With rVV10, we obtain for ZrPt2S3Se3 in P3m1 a Hill-averaged shear modulus GH of 30.69 GPa, an E_VRH of 75.56 GPa, a c11 of 149.9 GPa, a c12 of 40.67 GPa, a c13 of 23.11 GPa and a c33 of 39.69 GPa.